Calculated properties

Q: What does CCSD(T)//ωB97X-D3(BJ) give for the gas-phase dissociative ionization e⁻ + P(OEt)3 → P(OEt)2⁺ + OEt + 2 e⁻ (remark: not checked against measurements; a structure keeps a stray imaginary mode)?
A: The Eth (thermochemical, 0 K) is 10.24 eV.

Task: estimate the B2GP-PLYP-D3(BJ)//ωB97X-D3(BJ) result for the gas-phase dissociative electron attachment e⁻ + NiF(iPr-amd) → Ni(iPr-amd)⁻ (rearranged) + F (iPr-amd: N,N'-diisopropylacetamidinato) (remark: not checked against measurements; lacks the spin-orbit correction).
Answer: Eth (thermochemical, 0 K) 4.21 eV

Q: What does PBE0-D3(BJ)//ωB97X-D3(BJ) give for the gas-phase dissociative electron attachment e⁻ + LaH(tBu)2 → LaH(tBu) + tBu⁻ (remark: not checked against measurements)?
A: The Eth (thermochemical, 0 K) is 2.55 eV.

Task: estimate the CCSD(T)//ωB97X-D3(BJ) result for the gas-phase dissociative ionization e⁻ + Ta(NEt)I3 → Ta(NEt)I2⁺ + I + 2 e⁻ (remark: not checked against measurements).
Answer: Eth (thermochemical, 0 K) 10.83 eV

Q: What does ωB97M-V//ωB97X-D3(BJ) give for the gas-phase dissociative ionization e⁻ + AlMe2(NC4H8) → AlMe2 + NC4H8⁺ (rearranged) + 2 e⁻ (ligand: pyrrolidino) (remark: not checked against measurements)?
A: The Eth (thermochemical, 0 K) is 9.30 eV.

Task: estimate the r²SCAN-D4//ωB97X-D3(BJ) result for the gas-phase ion-pair formation e⁻ + Te(NHMe)(NEtMe) → Te(NHMe)⁻ + NEtMe⁺ (rearranged) + e⁻ (remark: not checked against measurements).
Answer: Eth (thermochemical, 0 K) 5.40 eV

Task: estimate the ωB97M-V//ωB97X-D3(BJ) result for the gas-phase ion-pair formation e⁻ + GeH(NMe2)2 → GeH(NMe2)⁻ + NMe2⁺ (rearranged) + e⁻ (remark: not checked against measurements).
Answer: Eth (thermochemical, 0 K) 6.73 eV

Q: What does B2GP-PLYP-D3(BJ)//ωB97X-D3(BJ) give for the gas-phase dissociative ionization e⁻ + Se(NHMe)(NEtMe) → Se(NHMe) + NEtMe⁺ (rearranged) + 2 e⁻ (remark: not checked against measurements)?
A: The Eth (thermochemical, 0 K) is 7.00 eV.

Q: What does ωB97M-V//ωB97X-D3(BJ) give for the gas-phase dissociative ionization e⁻ + Ti(MeCp)H3 → TiH3⁺ (rearranged) + MeCp + 2 e⁻ (remark: not checked against measurements; unsure, as CCSD(T) disagrees)?
A: The Eth (thermochemical, 0 K) is 10.85 eV.

Task: estimate the CCSD(T)//ωB97X-D3(BJ) result for the gas-phase dissociative electron attachment e⁻ + MoCpCl2 → MoCpCl⁻ + Cl (remark: not checked against measurements).
Answer: Eth (thermochemical, 0 K) 2.81 eV

Q: What does B2GP-PLYP-D3(BJ)//ωB97X-D3(BJ) give for the gas-phase reaction e + SbCl2(NiPr2) → NiPr2⁺ + SbCl2⁻ + e (ion-pair formation, rearranged cation) (remark: not checked against measurements; a ground state's spin is unsure)?
A: The Eth (thermochemical, 0 K) is 5.24 eV.

Task: estimate the ωB97M-V//ωB97X-D3(BJ) result for the gas-phase ion-pair formation e⁻ + SiCl3(hmds) → SiCl2(hmds)⁺ (rearranged) + Cl⁻ + e⁻ (hmds: bis(trimethylsilyl)amido) (remark: not checked against measurements).
Answer: Eth (thermochemical, 0 K) 6.58 eV